First-principles data

At the rev-vdW-DF2 level, CSe2 (P42/mnm) (at 1.5 GPa) shows an atomic volume of 25.6 Å³/atom.

At the DFT-HSE06 level, Ni2PdCuIn8 (P422) shows an atomic volume of 19.4 Å³/atom.

According to optB86b-vdW, ReNi4 (I4/m) has an atomic volume of 11.3 Å³/atom.

At the PET-OMat-S (machine-learned potential) level, Ga5AlN4As2 (Cm) shows an atomic volume of 14.7 Å³/atom.